First-principles data

formula, space group, theory, energy of mixing from SrIn2O4 and SrGa2O4 in the Fd-3m structure [meV/atom]
Ga₃InSr₂O₈, "R3̄m, no. 166", r²SCANh, 5.030